Computed values

| compound | space group | system | functional | remark | ionization potential [eV] |
|---|---|---|---|---|---|
| (001) C₂H₃ClCuN surface | #62 | CuH-terminated, with N beneath, from the bulk band edges | DFT-HSE06 | - | 5.88 |
| (210) In₃AlAs₄ surface | #215 | As-terminated, with 2 In beneath, from the bulk band edges | DFT-HSE06 | - | 4.88 |
| (100) Na₂LiBe₂F₇ surface | #113 | F-terminated, with BeF beneath, from the bulk band edges | DFT-r2SCAN | - | 8.88 |
| (010) La₅Gd₃O₁₂ surface | #1 | GdO₂-terminated, with La₂O beneath, from the bulk band edges | DFT-r2SCAN | - | 4.37 |
| (210) Mn₃SiO₄F₂ surface | #62 | Mn-terminated, with F (out of OF), O (out of OF) and MnSiO₂ beneath, from the bulk band edges | r²SCAN+U | - | 5.10 |
| (100) Ca₄As₂S surface | #122 | terminated by a half-occupied layer of Ca, with As beneath, from the bulk band edges | DFT-HSE06 | - | 3.90 |
| (101̄0) Zn₄Ta₂O₉ surface | #165 | Zn₂O₂-terminated, with O beneath, from the bulk band edges | DFT-HSE06 | - | 7.32 |
| (112̄0) NaNd₃GeS₇ surface | #173 | terminated by a half-occupied layer of Na₂Ge₂S₂, with 2 S beneath, from the bulk band edges | DFT-r2SCAN | 4f levels left out | 5.41 |
| (011̄2) NZP-type BaZr₄(PO₄)₆ surface | - | P-terminated, with O beneath, from the bulk band edges | DFT-HSE06 | - | 8.18 |
| (102) C₇H₆CuMo₂N₄O₇ surface | #2 | O-terminated, with O and OH beneath, from the bulk band edges | r²SCAN+rVV10 | - | 6.75 |
| (001) MgGa₂SiAs₄ surface | #121 | terminated by a half-occupied layer of Ga, with 2 As beneath, from the bulk band edges | DFT-r2SCAN | - | 5.09 |
| (101̄0) Ge₃Te₂Se surface | #156 | terminated by a half-occupied layer of GeTe, with GeTe beneath, from the bulk band edges | r²SCAN+rVV10 | - | 4.75 |